Computed values

When the point defect B(N) in CaNiCN (space group P4/nmm, no. 129) (1-in-8 replacement) is calculated with DFT (LDA), the density of states N(E) averaged over approximately EF ± 0.4 eV is 0.343 states/eV per atom. We ran DFT (r2SCAN) on the (100) surface plane of KAgF5 (space group C2/m, no. 12) (film 12.7 angstroms in thickness) and found that its mean nearest-neighbour distance is 2.054 angstrom, its film thickness (nucleus to nucleus) is 10.95 angstrom and its minimum interatomic distance is 1.906 angstrom. We ran DFT (r2SCAN) on the (010) surface plane of Ta6W5Mo (space group Immm, no. 71) (film 6.8 angstroms in thickness) and found that its surface formation energy is 3.17 J/m2. We ran DFT (r2SCAN) on a (001)-oriented film of ScSe2 (thickness ≈ 10 Å, Te substituted for the outermost Se) and found that its ionisation energy is 4.44 eV. When the point defect S(P) (next to 2 Ga and 2 In) in In3Ga5P2Sb6 (space group Pmm2, no. 25) (1-in-4 replacement) is calculated with DFT (r2SCAN), the substitution energy is -0.09 eV. When the point defect V(S)^0 (site 4 of 5) in Ti2Mo2S5Se3 (space group P3m1, no. 156) (36-atom supercell) is calculated with optPBE-vdW, the density of states N(E) averaged over approximately EF ± 0.4 eV is 0.396 states/eV per atom. When the point defect V(Zr)^0 in Mg3ZrIr4 (space group Im-3m, no. 229) (32-atom supercell) is calculated with DFT (r2SCAN) (remark: doubtful: the average over energy may be far from the value at the Fermi level itself, and can even change the other way), the density of states N(E) averaged over approximately EF ± 0.4 eV is 0.536 states/eV per atom. We ran hybrid DFT (HSE06) on the (001) surface of Ta4NbC5 (space group I4/m) (8.9 Å film) and found that its electron work function is 3.42 eV. We ran hybrid DFT (HSE06) on Pb2CN2Br2 (space group C2/m, no. 12) and found that its calculated VBM–CBM gap is 3.13 eV. When FeNiTe (space group P-3m1, no. 164) is calculated with HSE06+D3(BJ) (remark: doubtful: it includes the strain energy of another functional's geometry), the E_form is -0.24 eV per atom. We ran TM on the (100) surface plane of Zr2TaSi2 (space group P4/mbm, no. 127) (film 6.8 angstroms in thickness) and found that its electron work function is 3.74 eV. We ran hybrid DFT (HSE06) on the (001) surface plane of GaTaO4 (space group C2/m, no. 12) (film 19.1 angstroms in thickness) and found that its surface formation energy is 0.43 J/m2.